DFT results

Crystal  Symmetry  Functional  Formation energy [eV/atom]
CuIrLa2C  P4/mmm  r2SCAN meta-GGA  -0.44